{"compound": "Ba5YO6", "space_group": "C2/m", "method": "DFT (r2SCAN)", "bulk modulus B0 [GPa]": 82}
{"compound": "PbAlF7", "space_group": "Imma", "method": "DFT (r2SCAN)", "bulk modulus B0 [GPa]": 31}
{"compound": "WBO4", "space_group": "I41/a", "method": "r2SCAN+U", "bulk modulus B0 [GPa]": 358}
{"compound": "Bi3O2SeSCl", "space_group": "I4mm", "method": "r2SCAN+rVV10", "bulk modulus B0 [GPa]": 65}
{"compound": "Ti8C3N", "space_group": "P63mc", "method": "DFT (r2SCAN)", "bulk modulus B0 [GPa]": 164}
{"compound": "Ba2Fe3PdAs4", "space_group": "P42/mcm", "method": "DFT (r2SCAN)", "bulk modulus B0 [GPa]": 63}
{"compound": "Nb33B6N14", "space_group": "P321", "method": "DFT (r2SCAN)", "bulk modulus B0 [GPa]": 264}
{"compound": "Ti2NbCdC2", "space_group": "P63/mmc", "method": "DFT (r2SCAN)", "bulk modulus B0 [GPa]": 152}
{"compound": "Co2MnAl", "space_group": "P4/mmm", "method": "DFT (r2SCAN)", "bulk modulus B0 [GPa]": 171}
{"compound": "Mn2Ti7Nb2N9", "space_group": "I4/mmm", "method": "DFT (r2SCAN)", "bulk modulus B0 [GPa]": 255}
{"compound": "YGa(BO3)2", "space_group": "C2", "method": "r2SCAN+rVV10", "bulk modulus B0 [GPa]": 99}
{"compound": "Sr2HfS4", "space_group": "P21/c", "method": "r2SCAN+rVV10", "bulk modulus B0 [GPa]": 61}